gaseous Mo(SiBrF2)Br3 | PW6B95-D3(BJ)//ωB97X-D3(BJ) (remark: the singlet is spin-contaminated, so the true gap may be twice this) | singlet–triplet splitting E(S) − E(T) 31.5 kJ/mol
gaseous Ni(tmeda)(C2H5)Cl, tmeda: tetramethylethylenediamine | PW6B95-D3(BJ)//ωB97X-D3(BJ) (remark: a ground state's spin is unsure) | singlet–triplet splitting E(S) − E(T) -2.2 kJ/mol
gaseous Mo(NH2)3Cl | PW6B95-D3(BJ)//ωB97X-D3(BJ) | singlet–triplet splitting E(S) − E(T) 10.7 kJ/mol
gaseous Ir(HCOO)Cl2 | r²SCAN-D4//ωB97X-D3(BJ) (remark: the singlet is spin-contaminated, so the true gap may be twice this; strong spin-orbit coupling is left out) | singlet–triplet splitting E(S) − E(T) 32.2 kJ/mol